formula  symmetry  method  result
Zn$_5$Ag$_2$Ba  Immm  r2SCAN  average volume of barium atoms by Bader partitioning 26.5 Å³; average volume of silver atoms by Bader partitioning 22.8 Å³; average volume of zinc atoms by Bader partitioning 18.0 Å³
LaBaSb$_2$Se$_6$  P2$_1$/c  r²SCAN+rVV10  mean Bader effective charge Q$_B$ of Ba 1.46 e; mean Bader effective charge Q$_B$ of La 1.85 e; mean Bader effective charge Q$_B$ of Sb 1.00 e; mean Bader effective charge Q$_B$ of Se -0.88 e